Computed values

| Compound | Case | Functional | Remark | Result |
|---|---|---|---|---|
| Mo(110) slab with a p(2×1) array of O adatoms in threefold-coordinated hollows (½ monolayer) | Cl atom (bonded to 3 Mo of the surface) of reacted MoCl5 (split into Cl4Mo (on Mo and O) and Cl (on Mo)), θ = 0.89 nm⁻² | r²SCAN+rVV10 | other products may be lower | shortest Cl–Mo bond length to the surface 2.47 Å; longest Cl–Mo(surf) bond length 2.61 Å; height h above the top non-H atom of the adsorbate-free slab 0.8 Å |
| amorphous 4:1:1 indium-gallium-zinc oxide | In atom (bonded to 5 O; 3.63 Å from the defect) at an O vacancy (charge 0; the missing O was bonded to 4 In; nearest metals In at 1.7 Å, In at 1.9 Å, In at 2.4 Å, In at 2.7 Å and In at 3.5 Å) | LAK on r²SCAN geometries | such values missed their lab check, which had only other elements; a learned potential made the glass | C_Q(¹¹⁵In) 321 MHz |